First-principles data

r²SCAN run on BaSiN2 [Cmce], neutral Ba vacancy, Ba-rich finished: defect formation energy = 5.59 eV
r²SCAN run on N2ScTi2 [#71], neutral titanium monovacancy, Ti-rich finished: defect formation energy = 3.50 eV